Computed values

| crystal | system | functional | remark | result |
|---|---|---|---|---|
| bare TiN(100) | surface Ti atom (bonded to 5 N, and to N of the adsorbate; level with the adsorbate-free surface's top heavy atom; one of 3 alike) beside the adsorbed product of the step Ta(NtBu)(NEt2)3 → Ta(NtBu)(NEt2)2* + NEt2*, coverage 0.86 per nm² | RPBE ΔSCF on r2SCAN+rVV10 geometries | its lab check passed, but had no case like this; its calibration, in a metal, may not carry over; the product may have lower forms | BE(Ti 2p3/2) relative to the Fermi edge with single-line experimental calibration 454.88 eV |
| (1̄11)-oriented monoclinic ZrO₂ after surface hydroxylation (4.5 × 10¹⁴ OH/cm² in bridging sites) | Ti atom (bonded to 4 N, and to O of the surface) of intact adsorbed Ti(NMe2)4, coverage = 0.75/nm2 | HSE06 ΔSCF on r2SCAN+rVV10 geometries | its lab check passed, but had no case like this; its calibration, in a metal, may not carry over; a bond of the surface opens; less sure for a transition metal in a compound | Ti 2p3/2 BE (vs. E_vac of the adsorbate-free surface, one-point calibration to experiment) 460.91 eV |
| hydroxylated (001) surface of anatase TiO₂ with 4.7 terminal OH groups per nm² | surface Ti atom (bonded to 5 O, and to O of the adsorbate; 1.6 Å below the adsorbate-free surface's top heavy atom; Ti-O 1.69 to 2.60 Å, Ti-adsorbate O 2.02 Å) beside the adsorbed product of the step OH* + MeSO3H → O3SMe* + H2O, coverage = 0.78/nm2 | HSE06 ΔSCF on r2SCAN+rVV10 geometries | its lab check passed, but had no case like this; the real surface's full reconstruction is left out; its calibration, in a metal, may not carry over; the product may have lower forms; less sure for a transition metal in a compound | Ti 2p3/2 BE (vs. E_vac of the adsorbate-free surface, one-point calibration to experiment) 463.41 eV |
| bare, unpassivated (001) surface of the C54 polymorph of TiSi₂ | surface Ti atom (bonded to 8 Si, and to P of the adsorbate; level with the adsorbate-free surface's top heavy atom) beside reacted PCl3 (split into P (on Si and Ti) and 3 × Cl (on Ti)), coverage = 0.64/nm2 | r2SCAN ΔSCF on r2SCAN+rVV10 geometries | its lab check passed, but had no case like this; the thin slab distorts; the surface is metastable, as it has a lower form; its calibration, in a metal, may not carry over; other products may be lower | BE(Ti 2p3/2) relative to the Fermi edge with single-line experimental calibration 453.84 eV |